Computed values

According to r²SCAN, O trapped at a vacancy of Zr in ZrN (Fm-3m) (remark: not checked against measurements; a site further from the vacancy may bind it more) has a log10 of the vacancies per host atom needed to trap half of the O (100 °C) of -2.1, a log10 of the vacancies per host atom needed to trap half of the O (400 °C) of -1.6 and a log10 of the vacancies per host atom needed to trap half of the O (800 °C) of -1.4.
According to RPBE on rescaled r2SCAN geometries, O trapped at a vacancy of Pt in PtAl2 (Fm-3m) (remark: not checked against measurements; the lowest interstitial has a host atom off its site, which may take a high barrier to reach; in the undisturbed crystal it would dissolve less, bind to vacancies more strongly and perhaps move faster) has a log10 of the vacancies per host atom needed to trap half of the O (100 °C) of -23.0, a log10 of the vacancies per host atom needed to trap half of the O (400 °C) of -12.8 and a log10 of the vacancies per host atom needed to trap half of the O (800 °C) of -8.1.